Calculated properties

* Ni guest atoms at the symmetric (11-23)[1-100] tilt boundary of hcp Ru, substituting for Ru, 1.21 solute atoms per nm²: DFT (r2SCAN) min. Ni-Ru interatomic distance, d_min 2.44 Å, Bader partial charge on the Ni solute -0.01 e, GB expansion along the plane normal, referenced to the clean GB -0.03 Å